free-standing θ-Al₂O₃(-201) slab (C2/m) with 6 cation layers, 2 HF adsorbed per side per 41 Å², (2×1) surface unit cell, indices of the 11.8 × 2.9 × 5.6 Å bulk cell | r2SCAN+rVV10 (remark: not checked against measurements) | specific surface energy (mean of both faces, relative to the crystal and free HF at 0 K) -0.3 J/m^2 | excess energy over the bulk corundum-type α phase (space group R-3c) and isolated HF at 0 K 11.6 meV per cation | ΔE_bulk of the parent phase relative to α (corundum, R-3c) 76.9 meV per cation | adsorption energy per HF relative to the bare film (negative if favorable) -2.480 eV
4H-silicon carbide, nearest-neighbor Be(Si)–As(Si) pair, ground-state configuration in each charge state | HSE (remark: not checked against measurements) | lowest principal value of the force dipole tensor at defect charge q = 0 (positive when it dilates the crystal) 0.3 eV | intermediate eigenvalue of the elastic dipole tensor in charge state 0 (positive for lattice expansion) 2.9 eV | largest principal value of the elastic dipole tensor in charge state 0 (positive for lattice expansion) 3.1 eV
isolated neutral Ta–Hg atom pair, state: lowest found, energy reference: free atoms | scalar-relativistic ωB97M-V (remark: not checked against measurements) | potential energy of interaction with the atoms 0.45 Å apart 7701.3 eV | potential energy of interaction with the atoms 0.5 Å apart 5398.6 eV | potential energy of interaction with the atoms 0.6 Å apart 2750.5 eV | potential energy of interaction with the atoms 0.7 Å apart 1517.8 eV | potential energy of interaction with the atoms 0.8 Å apart 875.8 eV | potential energy of interaction with the atoms 0.9 Å apart 522.7 eV
SiF₃I/Mo₅Si₃(110) (Si-terminated) | rev-vdW-DF2 | ΔZPE of adsorption 0.01 eV | net charge of the adsorbed species by Bader analysis -0.02 e | adsorbate-induced work function change, one adsorbate per 1.01 nm² -0.48 eV | wavenumber of the stiffest harmonic adsorbate mode 950 cm^-1
titanium mononitride (TiN) [Fm-3m, #225], cleavage fracture on a (100) plane decorated with F_N substitutional defects, 2.79 F/nm² (1 per 4 in-plane primitive cells), charge-neutral cell, cleaved between planes 2.12 Å apart, Ti and N in the outermost layer of both faces | RPBE on rescaled r2SCAN geometries (remark: not checked against measurements) | change in the work of rigid separation from the pure host value, per fluorine atom -0.61 eV | peak cohesive stress in unrelaxed cleavage, approximated by the stress at r2SCAN's peak-stress opening 24.0 GPa | relative change in peak traction compared with the pure crystal, estimated at the r2SCAN peak opening -10.8 %
amorphous In-Ga oxide (In:Ga = 2:1), 48 In atoms, defect-free, quenched sample 8 | HSE06 on r2SCAN geometries (remark: such values missed their lab check, which had only other elements; a learned potential made the glass) | average magnitude of the ¹¹⁵In quadrupole coupling constant C_Q over all In atoms 228 MHz | average magnitude of C_Q(¹¹⁵In) for the 14 In atoms bonded to 5 O 232 MHz | average magnitude of C_Q(¹¹⁵In) for the 30 In atoms bonded to 6 O 226 MHz | average magnitude of C_Q(¹¹⁵In) for the 4 In atoms bonded to 7 O 229 MHz
gas-phase reaction CrO₂Cl₂ + N₂H₄ → CrO₂(NH₂NH)Cl + HCl | PW6B95-D3(BJ)//ωB97X-D3(BJ) (remark: the same calculation in ωB97M-V missed its lab check on transition metals' reaction enthalpies) | enthalpy of reaction at 298 K -9.0 kJ mol⁻¹
TaSi2 [P6222], free-standing 0.58 nm diameter [10-10] nanowire, 15 atoms per repeat, as Ta5Si10 | RPBE on rescaled r2SCAN geometries (remark: this method missed its lab check on elements' work functions; partly reconstructed from the ideal cut) | electron work function 4.23 eV